Calculated properties

trigonal S<sub>3</sub>Se<sub>5</sub>Ta<sub>2</sub>W<sub>2</sub> in P3m1 (at the lattice parameters of W<sub>2</sub>Ti<sub>2</sub>S<sub>3</sub>Se<sub>5</sub>) was studied in PBE+D3(BJ), where its density of states within about 0.4 eV of the Fermi energy equals 0.347 states/eV per atom.